formula	space group	system	method	remark	result
diamond cubic Si	Fd-3m	Ga on Si's site next to interstitial Cr, charge 0, spin 5/2, about C3v symmetry, nucleus: Si with 4 Si at 2.36 Å, 4.53 Å from the atom with the most spin, mean of 3 alike	HSE06 hybrid DFT	the isotropic part lacks core polarization	isotropic ²⁹Si hyperfine coupling a -2.78 MHz; axial ²⁹Si hyperfine coupling b (A∥ = a + 2b) -0.19 MHz
otherwise clean InP(110) surface	-	reaction AsH2* → AsH* + H* (decomposition of an adsorbed fragment; the group's H moves to a surface P atom that is three or more bonds from its site) at two bonded surface atoms (In-AsH2 and P-H), surface supercell of 1.47 nm²	rev-vdW-DF2//r2SCAN+rVV10	not checked against measurements	reaction energy 0.50 eV
h-BN	No. 194	Si$_{\mathrm{B}}$-B$_{\mathrm{N}}$ complex, at the measured lattice, charge +1, atom: N with 2 B at 1.45 to 1.46 Å and 1 Si at 1.70 Å, 1.6 Å from the defect	PBEsol ΔSCF on r2SCAN geometries	such values missed their lab check	core-level N 1s binding-energy shift (relative to the perfect crystal) 0.59 eV
excess Ti atom in non-crystalline Si$_{3}$N$_{4}$	-	net charge 0, mean of per-cell minimum-energy sites	HSE06 on r2SCAN geometries	not checked against measurements; a learned potential made the glass; the guest binds to a flaw of the glass in some cells; the glass settled further in some cells	solution energy (against a free Ti atom) -4.48 eV
amorphous 4:2:3 indium-gallium-zinc oxide	-	O atom (bonded to 3 In and 1 Zn; 3.11 Å from the defect) at an O vacancy with one H 3.5 Å away (charge -1; as H on metal; the missing O was bonded to 3 In and 1 Zn; the metals nearest to the vacant site are In at 1.9 Å, In at 2.2 Å, In at 2.2 Å, In at 2.4 Å and Zn at 2.9 Å)	r2SCAN meta-GGA	such values missed their lab check; a learned potential made the glass; it may ionize in a larger cell; metals trap two of the electrons, and in HSE06 such forms are almost never as stable as charge +1	quadrupole coupling C_Q of ¹⁷O 2.24 MHz; field-gradient asymmetry η 0.51
α-cristobalite SiO$_{2}$(101) with a single-silanol density of 4.9 nm⁻²	-	band of the wag of OH2 bonded to Mg (mixed with the rock of OH2 bonded to Mg; skeletal bend at Si bonded to four O; one mode per cell) at the reacting site before the step Mg-O-H* + HfCl4 → Mg-O-HfCl3* + HCl (earlier: MgCp2 binds at O-H and loses Cp as CpH, then H2O replaces the grafted group's Cp with OH, releasing CpH), simulation cell of 1.6 nm²	r2SCAN+rVV10	not checked against measurements; other bonds also changed, which the equation doesn't show	infrared intensity (per cell, field normal to the surface) 24 km/mol
gaseous NbF5(NH3)	-	name: amminepentafluoroniobium	binary-encounter-Bethe (BEB) theory on G0W0 levels//ωB97X-D3(BJ)	not checked against measurements	peak total electron-impact ionization cross section 12.8 Å²; electron energy at the peak of the ionization cross section 109 eV
rhombohedral LaAlO$_{3}$	-	Ni$_{\mathrm{Al}}$, lowest-energy configuration for each charge state	DD-r2SCAN	not checked against measurements	transition level above valence band (+1/0) 1.55 eV
amorphous InGaZnO$_{4}$ cooled from the melt at 270 K/ps	-	Ga atom (bonded to 4 O; 2.90 Å from the defect) at an O vacancy with one H 2.7 Å away (charge -1; as H on metal; the missing O was bonded to 1 In, 1 Ga and 1 Zn; the metals nearest to the vacant site are In at 1.3 Å, Ga at 1.6 Å, Zn at 2.7 Å, In at 3.1 Å and Ga at 3.4 Å)	r2SCAN meta-GGA	such values missed their lab check; a learned potential made the glass; metals trap two of the electrons, and in HSE06 such forms are almost never as stable as charge +1; the sign means little, as η is near 1	quadrupole coupling C_Q of ⁷¹Ga -19.7 MHz; field-gradient asymmetry η 0.94
gas-phase reaction of WBr5 with HN(CH3)2 to form W(N(CH3)2)Br4 by proton transfer and HBr elimination	-	-	ωB97M-V//ωB97X-D3(BJ)	this method missed its lab check on transition metals' reaction enthalpies; strong spin-orbit coupling is left out	reaction enthalpy at 298 K -39.7 kJ/mol; Gibbs energy of reaction at 100 °C and 1 bar -33.7 kJ/mol; Gibbs energy of reaction at 200 °C and 1 bar -31.8 kJ/mol; Gibbs energy of reaction at 300 °C and 1 bar -30.2 kJ/mol; Gibbs energy of reaction at 400 °C and 1 bar -28.6 kJ/mol
polar Pca2_1 ZrO$_{2}$(001) slab between the Ti faces of two TiN(111) electrodes shorted together	-	8 cation planes thick, rock-salt TiN strained to fit the film, abrupt single-domain model, polarization counted from cubic fluorite, with 1/2 N added for each outermost cation at its top interface	r2SCAN+rVV10	not checked against measurements; a band edge is near the Fermi level in r2SCAN+rVV10, so carriers may spill into the film; electrons in the film probably pin an interface's barrier	difference between the polarities in the two interfaces' mean electron barrier (polarized up minus down) 0.13 eV
m-ZrO$_{2}$ (P21/c) with 1.56% N and 1.56% H on the anion sublattice	-	σ = 0, Zr$_{32}$O$_{62}$NH supercell	r2SCAN+rVV10	not checked against measurements	mean optical permittivity 4.95
isolated Bi adatom on Hf(0001) at an A step (square microfacet)	-	-	transition-state theory on r2SCAN+rVV10 with PBEsol's prefactor	this method missed its lab check on barriers; the slab's magnetism may be an artefact; only a scale, as the barrier is under 3 kT	rate per path of hopping on the terrace (100 °C) 6.2e+10 s⁻¹; rate per path of hopping on the terrace (250 °C) 1.3e+11 s⁻¹; rate per path of hopping on the terrace (400 °C) 2.1e+11 s⁻¹
an antiparallel bilayer of CdI2-type PbCl2 sliding from AbC AcB to AbC BaC stacking	-	sites lettered from the bottom, anions in capitals	optB86b-vdW	the same calculation in r2SCAN+rVV10 missed its lab check	width of a shear domain wall (Frenkel-Kontorova model) 1.88 nm
wurtzite AlN	No. 186	Zr$_{\mathrm{Al}}$-C$_{\mathrm{N}}$ complex, lowest-energy configuration for each charge state	HSE06 hybrid DFT	not checked against measurements	transition level above the valence band top at a hydrostatic volume change of -1.5% (0/-1) 5.498 eV; transition level above the valence band top at a hydrostatic volume change of +1.5% (0/-1) 5.437 eV; transition level above the valence band top at -2% biaxial strain in the (001) plane (0/-1) 5.742 eV; transition level above the valence band top at +2% biaxial strain in the (001) plane (0/-1) 5.168 eV; transition level above the valence band top at -1% strain under uniaxial stress along [100] in the most favourable orientation (0/-1) 5.507 eV; transition level above the valence band top at +1% strain under uniaxial stress along [100] in the most favourable orientation (0/-1) 5.389 eV
pristine (110) facet of rutile-type SnO$_{2}$	-	C atom (in C9H17HfN2; bonded to H, 2 C and Hf; one of 5 alike) of reacted HfCp(NMe2)3 (split into C9H17HfN2 (on O) and C2H6N (on Sn)), adsorbed at a surface density of 0.78 × 10¹⁴ per cm²	r2SCAN on r2SCAN+rVV10 geometries	other products may be lower	Bader charge of C (ground state) -0.20 e; Bader charge of C (with the core hole, counting its charge) -1.29 e; adsorbate's gain of Bader electrons with the core hole (which overstates the charge transfer) 0.23; range of the initial-state C 1s shifts over the like atoms (highest less lowest) 0.23 eV
surface reaction SiH$_{2}$Cl$_{2}$* → SiHCl$_{2}$* + H* on silicon-terminated CoSi$_{2}$(111) precovered with 1.8 PF$_{3}$/nm²	-	A = 1.12 nm²	r2SCAN+rVV10//rev-vdW-DF2	not checked against measurements	reaction energy (each species adsorbed separately) -1.19 eV
conversion of adsorbed HfNBr$_{2}$ and adsorbed hydrogen into adsorbed HfNBr and adsorbed HBr on Hf/N-terminated HfN(100)	-	-	rev-vdW-DF2	this method missed its lab check; freeing the products takes more than this barrier; a much lower path may exist; the path's real top is probably higher; only an estimate, as no saddle converged; a reactant or product has no intact minimum	activation barrier from the separately adsorbed reactants 3.10 eV
Si vacancy near the interface of HfO$_{2}$/SiO$_{2}$ on Si$_{0.75}$Ge$_{0.25}$(001) pseudomorphically strained to Si	-	at 3.1 Å into Si$_{0.75}$Ge$_{0.25}$ off interface 4, the Si$_{0.75}$Ge$_{0.25}$ (001) lower face bordering SiO$_{2}$, with bonds to 2 Ge and 2 Si	HSE06 hybrid DFT	one site in one model	net spin moment (charge state -1) 1 μB; shortest distance across the vacancy, Si-Ge (charge state -1) 2.91 Å; largest Hirshfeld spin of one atom, on Si (charge state -1) 0.36 μB
HfZrO4	Pc	F on O's site next to W on Hf's site, polar orthorhombic phase, Hf and Zr in alternate (001) planes, charge 0, spin 3/2, on the O site with 2 Hf and 1 Zr at a mean 2.11 Å, about C1 symmetry, nucleus: O with 2 Zr at 2.01 to 2.14 Å and 1 W at 2.06 Å, 2.06 Å from the atom with the most spin	DD-PBE0 on HSE06 geometries	the sign means little, as η is near 1	quadrupole coupling eQVzz/h of ¹⁷O -2.12 MHz
surface step H$_{2}$* → 2 H* over Al-terminated Al$_{3}$Ta(110) carrying 15.8 Ta per nm²	-	A = 1.4 nm²	harmonic transition-state theory on r2SCAN+rVV10//rev-vdW-DF2	the same calculation in rev-vdW-DF2 missed its lab check on clean surfaces' barriers; an adsorbed state may be short-lived; it may split as it lands	log10 of the forward rate constant in s⁻¹ (200 °C) 13.0; log10 of the forward rate constant in s⁻¹ (300 °C) 12.9; log10 of the forward rate constant in s⁻¹ (400 °C) 12.8
SiH$_{3}$-H + H$_{2}$SO$_{5}$ reaction (Si–H oxidation, aqueous)	-	3 extra waters included explicitly, relative to the preassociated etchant at 1 M, single-step oxidation path	LC-ωPBE-D3(BJ)/SMD//B3LYP-D4	this method missed its lab check	Gibbs energy of the reactant complex relative to the separated reactants (25 °C) 25.9 kJ/mol; Gibbs energy of the transition state relative to the separated reactants (Si-O forms, H-O forms, Si-H breaks, O-O breaks and 2 H transfers, 25 °C) 174.5 kJ/mol; Gibbs energy of the product complex relative to the separated reactants (25 °C) -413.9 kJ/mol
zincblende Si$_{0.5}$Ge$_{0.5}$	-	Cr$_{\mathrm{Si}}$, an ordered alloy, charge 0, spin 1, about Td symmetry, nucleus: Si with 4 Ge at 2.40 Å, 7.86 Å from the atom with the most spin, mean of 12 alike	HSE06 hybrid DFT	may be spin-contaminated; the isotropic part lacks core polarization	principal ²⁹Si hyperfine value (smallest in size) 1.51 MHz; principal ²⁹Si hyperfine value (middle in size) 1.54 MHz; principal ²⁹Si hyperfine value (largest in size) 3.59 MHz
one Cl atom on free-standing graphene with a divacancy whose 4 rim atoms each carry one H	-	-	transition-state theory on rev-vdW-DF2 on r2SCAN+rVV10 geometries	not checked against measurements; the atom probably desorbs more easily than it passes; rough, by a factor of ten or more; no tunnelling	log10 of the rate of crossing the barrier through the sheet in s⁻¹ (from where it lands, 25 °C) -49.2; log10 of the rate of crossing the barrier through the sheet in s⁻¹ (from where it lands, 400 °C) -15.1